[r2SCAN meta-GGA] silver aluminum zirconium telluride AgAlZrTe₄ (space group #82): electron band mass = 0.63 mₑ
[GGA-PBEsol] NiPt intermetallic (space group #38), +0.5% [001] uniaxial strain: volume = 13.0 A^3/atom